Within DFT-PBEsol, hexagonal Eu2GeSnZn2 in P-6m2, no. 187 is found to have a magnetization M of 2.3 μ_B/atom. Within DFT-PBEsol, hexagonal Ir7Mo in P-6m2, no. 187 is found to have an electronic density of states near the Fermi level (within about 0.2 eV) of 0.958 states/eV per atom, a G_VRH of 170.4 GPa, an aggregate Young's modulus Y (VRH) of 444.4 GPa, a c11 of 650.9 GPa, a c12 of 225.7 GPa and a c13 of 238.8 GPa. tetragonal CCoFe2Lu in P4/mmm, no. 123 (fixed ScFe2CoC cell) was studied in r²SCAN+rVV10, where its magnetization M equals 0.9 μ_B/atom. hexagonal MoNiSb2 in P6_3/mmc, no. 194 was studied in DFT-r2SCAN, where its K0 equals 135 GPa. Ni7GaAs2 in I4/mmm (-1% biaxial strain in the (001) plane) was studied in MACE-MPA-0 (machine-learned potential), where its strain energy equals 0.771 meV/atom and its mean in-plane stress (negative in compression) equals -0.983 GPa. Within DFT-PBEsol, Gd4BiSbN4 in P4/mmm (on the lattice of Gd4BiSbO4) is found to have a vt (polycrystal) of 1.524 km/s and a Debye temperature from elastic constants of 187.9 K. Within DFT-HSE06, orthorhombic AuCaO2 in Cmmm, no. 65 (fixed SrAuO2 cell) (remark: doubtful) is found to have a calculated smallest direct gap of 0.538 eV. Within DFT-r2SCAN, Co4AgNi in P-6m2 is found to have an electronic density of states near the Fermi level (within about 0.2 eV) of 0.539 states/eV per atom, a spin polarisation in the vicinity of the Fermi level of -50.86 %, a G_VRH of 76.30 GPa, an aggregate Young's modulus Y (VRH) of 201.3 GPa, a c11 of 339.4 GPa and a c12 of 154.0 GPa. orthorhombic Cd4OS3 in Pmn2_1, no. 31 was studied in DFT-r2SCAN, where its formation energy from the elements equals -0.9 eV per atom. Within optB86b-vdW, CSe2 in P42/mnm (at 1 GPa) is found to have a calculated smallest direct gap of 1.990 eV. Hf3S4SeTe in P3m1 was studied in LAK (remark: doubtful: it includes the strain energy of another functional's geometry), where its formation energy from the elements equals -1.6 eV per atom. Within DFT-HSE06, ZrAu3 in Pmmn is found to have a formation energy from the elements of -0.5 eV per atom.